- tetragonal KSr2LaFe2Os2O12 (P4/mmm): r²SCAN+U V/N 12.1 Å^3/atom
- triclinic BaCu3NbO5 (P-1): DFT-r2SCAN V/N 14.2 Å^3/atom
- monoclinic CaBi2SnO8 (C2/m): DFT-r2SCAN V/N 13.5 Å^3/atom
- cubic Mn3Cu (Pm-3m): DFT-r2SCAN V/N 13.8 Å^3/atom